Simulation summary

ScPt2Ga4 (R-3m) by r2SCAN → ρ$_{calc}$ 10.22 g cm⁻³, energy relative to the most stable decomposition products 20 meV per atom, energy of cohesion 4.61 eV/atom, Fermi-level density of states 0.18 per eV per atom
Mn$_2$CrS$_3$ (C2/c) by HSE06 → largest atom-resolved magnetic moment 4.37 μB, saturation magnetisation μ_0M_s 0.00 T
Mg$_4$HfN$_4$ (Pnnm) by r2SCAN → theoretical bandgap energy 2.80 eV
CsFeO$_2$ (Pnma) by r²SCAN+U → ρ$_{calc}$ 4.86 g cm⁻³, energy relative to the most stable decomposition products -108 meV per atom
EuTa$_2$S$_6$ (P$\bar{1}$) by r2SCAN → ρ$_{calc}$ 5.63 g cm⁻³, energy relative to the most stable decomposition products 54 meV per atom, energy of cohesion 5.33 eV/atom
Mg2V2Rh5Al (R-3m), (11-20) surface by r2SCAN → vacuum work function 4.34 eV
YbZnCl$_5$ (C2/m) by r2SCAN → V/N 28.1 Å³/atom
Ti$_2$ReB$_3$ (Pnma) by r2SCAN → V/N 10.1 Å³/atom
Sc3In3(NO3)2F16 (P-1) by HSE06 → theoretical smallest direct gap 5.71 eV
Ca$_2$Si$_3$S (R$\bar{3}$m) by r2SCAN → ρ$_{calc}$ 2.45 g cm⁻³, energy relative to the most stable decomposition products 33 meV per atom, energy of cohesion 4.53 eV/atom
Ca2FeRhO6 (P21/c) by r²SCAN+U → B$_0$ 170 GPa
Nb5Co4Ge (P4/mmm) by r2SCAN → V/N 15.0 Å³/atom